We ran r2SCAN meta-GGA on a Mo-on-Si substitution in 3C-SiC (F-43m, No. 216) (in the q = +2 charge state) and found that its d_Mo–C (4 nearest C) is 1.95 Å and its stretching force constant between molybdenum and each of its 4 nearest carbon atoms is 16.4 eV/Å².